Calculated properties

compound; symmetry; system; functional; remark; result
O migration along the hcp Ru (10-11)[1-210] symmetric tilt GB; -; -; PBEsol; the same calculation in r2SCAN missed its lab check; "energy of substitutional O relative to the lowest-energy O configuration there 0.43 eV; energy difference between interstitial O and the most stable state of O there 0.00 eV"
tetragonal (P4mm) BaTiO3(001) sandwiched between RuO2-terminated SrRuO3(001) electrodes under short-circuit conditions; -; 17 cation planes thick, ending in BaO, cubic perovskite SrRuO3 strained to fit the film, abrupt single-domain model, with La in place of all the outermost cations at its top interface, polarized away from the top interface, reached by spontaneous reversal from the opposite polarity, planes counted from the interface that the polarization points away from; r2SCAN+rVV10; not checked against measurements; "plane-resolved DOS at E = EF in cation plane no. 1 0.076 per eV per cation; plane-resolved DOS at E = EF in cation plane no. 2 0.053 per eV per cation; plane-resolved DOS at E = EF in cation plane no. 3 0.00091 per eV per cation; plane-resolved DOS at E = EF in cation plane no. 4 0.0028 per eV per cation; plane-resolved DOS at E = EF in cation plane no. 5 3.9e-05 per eV per cation; plane-resolved DOS at E = EF in cation plane no. 6 0.00019 per eV per cation"
Ta2C; P-3m1; hydrogen hopping between interstitial positions; RPBE on rescaled r2SCAN geometries; not checked against measurements; "migration barrier for 3D diffusion without ZPE correction 2.72 eV; 3D diffusion barrier with r2SCAN zero-point correction 2.75 eV"
amorphous CaMgSi2O6; -; reaction Mg-O + H2O → Mg-OH + H-O of one molecule with one Mg-O bond, at one 2.01 Å bond picked as typical, with the attacked Mg bonded to 6 O, and the leaving O to 1 Si, 2 Mg and 1 Ca at angles of 100°, 110° and 126° to the bond; PBE0-D3(BJ) on r2SCAN+rVV10 geometries; a learned potential made the glass; "computed Γ-point band gap of the cell before the molecule is introduced 6.69 eV; computed Eg (supercell, Γ, pre-reaction complex) 6.64 eV"
HfO2(-111) (monoclinic, hydroxylated, terminal OH 2.3/nm², bridging OH 2.3/nm²); -; "band of the bend of OH bonded to two Hf (the highest in wavenumber of 5 such; one mode per cell) at the reacting site after the step O-HfCl3* + H2O → O-HfCl2(OH)* + HCl (earlier: HfCl4 binds at O-H and loses Cl as HCl), in-plane cell area of 1.3 nm²"; r2SCAN+rVV10; "such values missed their lab check in r2SCAN+rVV10; the product may have lower forms"; "harmonic frequency 827 cm-1; vibrational wavenumber in the harmonic approximation with hydrogen exchanged for deuterium 609 cm-1"
gas-phase reaction Si(CH3)3(NHSi(CH3)3) + cyclo[OSiH2OSiH2OSiH2OSiH2] → Si(CH3)3(NHSiH2OSiH2OSiH2OSiH2OSi(CH3)3); -; "second reactant: a molecular model of a siloxane ring of four Si; surface modeled: silica"; ωB97M-V//ωB97X-D3(BJ); not checked against measurements; "298 K reaction enthalpy -40.3 kJ/mol; reaction Gibbs free energy (T = 100 °C, p = 1 bar) 25.2 kJ/mol; reaction Gibbs free energy (T = 200 °C, p = 1 bar) 44.5 kJ/mol; reaction Gibbs free energy (T = 300 °C, p = 1 bar) 63.8 kJ/mol; reaction Gibbs free energy (T = 400 °C, p = 1 bar) 83.2 kJ/mol"
CoSi2; Fm-3m; silicon vacancy defect (VSi); RPBE; the same calculation in r2SCAN missed its lab check on diffusion in compounds; "diffusion barrier 1.65 eV; Ea of diffusion including the defect formation energy, stoichiometric compound at 300 °C 3.69 eV"
the aqueous equilibrium [Ru(H2O)6]³⁺ + C6H5O⁻ ⇌ [Ru(C6H5O)(H2O)5]²⁺ + H2O; -; ligand, in any protonation state: phenolate; r2SCAN-D4/SMD//B3LYP-D4 with no outer waters; "the same calculation in ωB97M-V/SMD missed its lab check; the method's mean absolute error on like measurements is 8.8 log units"; log10 of the association constant at 25 °C 23.0
molybdenum vacancy on the (321) face of body-centered cubic molybdenum; -; bulk-truncated surface, enlarged supercell with 144 sites; PBEsol; the same calculation in r2SCAN missed its lab check on pure metals' adatoms; Em∥, migration barrier in the [-111] direction 1.08 eV
reaction InFBr(g) → InF(g) + Br(g); -; -; B2GP-PLYP-D3(BJ)//ωB97X-D3(BJ); not checked against measurements; BDE at 0 K 1.21 eV
non-crystalline InGaZnO4 formed by cooling at 3 kelvin per picosecond; -; "Zn atom (bonded to 5 O; 2.59 Å from the defect) at interstitial H (charge -1; as a hydroxyl; nearest metals Zn at 2.3 Å, Zn at 2.6 Å, Zn at 2.6 Å, In at 2.7 Å and Zn at 2.9 Å)"; HSE06 on r2SCAN geometries; "such values missed their lab check; a learned potential made the glass; metals trap two of the electrons, and in HSE06 such forms are almost never as stable as charge +1; includes a lasting rearrangement of the glass"; ⁶⁷Zn quadrupole coupling constant (C_Q) 7.2 MHz
NbN; Fm-3m; in shear on (110) along [1-10], other stresses relaxed; r²SCAN; in r2SCAN the structure is unstable, or nearly so, even before it's strained; strain energy at 21% shear strain 264.0 meV per atom